| Formula | Space group | Case | Method | Remark | Average electron effective mass [mₑ] |
|---|---|---|---|---|---|
| bismuth trisulfide | - | nanosheet | DFT-PBE | - | 0.15 |
| YScInN₃ | P2/m, monoclinic | - | DFT (LDA) | doubtful | 0.45 |